Simulation summary

We ran rev-vdW-DF2//r2SCAN+rVV10 on trichloro(cyclopentadienyl)hafnium adsorbed on a full inhibitor layer of butanethiol (bound by BuSH + OH* → C4H9S* + H2O; 3.3 per nm²), less one molecule per cell, on a-HfO$_2$ slab with 6.7 surface OH per nm² (1.19 nm² cell) (remark: not checked against measurements; one patch of a glass that a learned potential made) and found that its energy of molecular adsorption, with negative values meaning bound is -1.29 eV.
We ran transition-state theory on rev-vdW-DF2//r2SCAN+rVV10 on the reaction HfCl4 → HfCl3* + Cl* at a full inhibitor layer of acetylacetone (enol) (bound by Hacac → C5H7O2* + ½ H2; 3.4 per nm²), less one molecule per cell, on clean TiN(100) surface (1.78 nm² cell, gas at 10 Pa) (remark: not checked against measurements; from a constrained structure, not a true saddle; the rate leaves out the wait in a deeper state, so may be far too fast; the top may be a constrained point on the way into the layer; with estimated vibrations) and found that its log10 of the reverse rate constant in s⁻¹ at 250 °C is -3.9 and its log10 of the reaction probability at 250 °C is -0.1.
When H2 adsorbed on methylated amorphous SiO2 (a model of SiOCH), with 2.8 Si-CH3 and 1.4 OH per nm², carrying the product of O-H* + Mo(NMe2)4 → O-Mo(NMe2)3* + HNMe2 (1.45 nm² cell, gas at 10 Pa) is calculated with transition-state theory on ωB97M-V//r2SCAN+rVV10 (remark: not checked against measurements; a bond of the adsorbed molecule is much longer than in the gas; one patch of a glass that a learned potential made; the slab may have a lower form), the base-10 logarithm of the equilibrium fractional coverage of the intact adsorbate at 250 °C, without reactions is -11.9.
We ran transition-state theory on optB88-vdW//r2SCAN+rVV10 on the reaction [C4H9S]* + MoO2Cl2 → Cl* + [C4H9S]MoO2Cl at a full inhibitor layer of butanethiol (bound by BuSH → C4H9S* + ½ H2; 5.7 per nm²), less one molecule per cell, on Ru(0001), with a quarter layer of O in hcp hollows (2×2) (1.76 nm² cell, gas at 10 Pa) (remark: not checked against measurements; from a constrained structure, not a true saddle; the reference layer relaxed to a lower form; the top may be a constrained point on the way into the layer; with estimated vibrations) and found that its log10 of the site-normalised net rate (s⁻¹) at 250 °C, parallel reactions not considered is -7.6, its log10 of the site-normalised net rate (s⁻¹) at 400 °C, parallel reactions not considered is -4.6 and its log10 of the site-normalised net rate (s⁻¹) at 550 °C, parallel reactions not considered is -2.8.
When methoxo(methyl)bis(methylcyclopentadienyl)hafnium adsorbed on a full inhibitor layer of aniline (bound by aniline → C6H6N* + ½ H2; 2.7 per nm²) on bare tungsten(110) (1.48 nm² cell, gas at 10 Pa) is calculated with transition-state theory on rev-vdW-DF2//r2SCAN+rVV10 (remark: not checked against measurements; with estimated vibrations), the base-10 logarithm of the equilibrium fractional coverage of the intact adsorbate at 250 °C, without reactions is -7.5.